Within DD-r2SCAN, F_O in rutile (O2Ti) (overall spin moment 0 μB when the defect charge is +1, 1 μB when it is 0) (remark: depends on the cell's size; such values missed their lab check) is found to have a vertical photoionization energy for electron emission from charge state 0 of 1.28 eV.